When the (100) face of tetragonal BeZn4S5 (I-4m2, No. 119) (3.7 Å thin film) is calculated with HSE06, the E_vac − E_CBM is 2.62 eV. When the (100) face of orthorhombic BaCaSi (Pnma, No. 62) (16.9 Å thin film) is calculated with r2SCAN+rVV10, the E_vac − E_CBM is 3.69 eV.